- PuNb2O8 (space group C2/m): r2SCAN+U other spins edge below the valence band top 0.21 eV, other spins edge above the conduction band bottom 0.38 eV
- NaMo(SO4)2 (space group No. 147): r2SCAN+U other spins edge below the valence band top 1.27 eV, other spins edge above the conduction band bottom 0.19 eV
- Cs3(O2)2 (space group No. 43): r2SCAN+rVV10 other spins edge below the valence band top 0.31 eV, other spins edge above the conduction band bottom 3.23 eV
- CeEu2TaO6 (space group No. 14): r2SCAN+U other spins edge below the valence band top 3.83 eV, other spins edge above the conduction band bottom 0.01 eV